{"formula": "2H-aluminum nitride", "case": "hydrogen interstitial defect complexed with a germanium dopant on an aluminum site, charge 0, Cs symmetry, local vibrational mode: the highest of 3, mainly a stretch of Ge-H", "xc": "r²SCAN", "isotope shift of the harmonic wavenumber (D in place of the defect's H) [cm-1]": -486.6, "harmonic H/D wavenumber ratio (D in place of the defect's H)": 1.391}